Computed values

At the r2SCAN level, ZrIBr (Cm) shows a magnetization M of 0.00 μ_B/atom.

At the r2SCAN level, CuGa2AsSe2 (I-4m2) shows a magnetization M of 0.00 μ_B/atom.